Compound; Space group; Method; Result
cubic perovskite cesium cadmium fluoride; Pm-3m; CHGNet 0.3.0+D3(BJ) (machine-learned potential); cell volume per atom 18.5 Å³/atom
tetragonal Ni4Ta4Ge7; I4/mmm; PBE; net spin moment 0.00 μB per atom